α-cristobalite SiO2(101) with 4.9 single silanols per nm², reaction O-H* + Si(nPr)Cl3 → O-Si(nPr)Cl2* + HCl (first ligand exchange), 1.63 nm² cell | RPBE//r²SCAN+rVV10 (remark: not checked against measurements) | pre-reaction adsorption energy, negative when bound 0.26 eV | reaction energy with both reactants and products at infinite separation 0.04 eV | reaction energy for the lowest-energy site found, between separated reactants and separated products 0.18 eV | pre-desorption reaction energy, from separated reactants to adsorbed products -0.05 eV | energy cost of desorbing the gaseous product from the surface 0.09 eV
Si(001)-(2×1):H, reaction GaCl3(g) + H* → GaCl2* + HCl(g) (exchange with a surface group; the two bonds swap partners) at a surface Si atom, periodic surface cell, 2.36 nm² | RPBE//r²SCAN+rVV10 (remark: not checked against measurements) | pre-reaction adsorption energy, negative when bound 0.13 eV | reaction energy with both reactants and products at infinite separation 0.42 eV | pre-desorption reaction energy, from separated reactants to adsorbed products 0.60 eV | energy cost of desorbing the gaseous product from the surface -0.18 eV
amorphous InGaZnO4 with 6.9 OH per nm², reaction O-Hf(NMe2)3* + H2O → O-Hf(NMe2)2(OH)* + HNMe2 (co-reactant's ligand exchange; following O-H* + Hf(NMe2)4 → O-Hf(NMe2)3* + HNMe2; the grafted Hf is bonded to one O and one OH of the surface), 1.16 nm² cell | RPBE//r²SCAN+rVV10 (remark: not checked against measurements; one patch of a glass that a learned potential made) | pre-reaction adsorption energy, negative when bound -0.69 eV | reaction energy for the lowest-energy site found, between separated reactants and separated products -1.49 eV
Si0.75Ge0.25(001)-2×1 with co-adsorbed H on surrounding sites, reaction SiH2Cl2(g) → SiH2Cl* + Cl* (dissociative adsorption) at the two atoms of one dimer (bare Si and bare Si), periodic surface cell, 2.41 nm² | rev-vdW-DF2//r²SCAN+rVV10 (remark: not checked against measurements; one random arrangement of the alloy) | pre-reaction adsorption energy, negative when bound -0.38 eV | ΔE_rxn from the separated reactants to the product -2.21 eV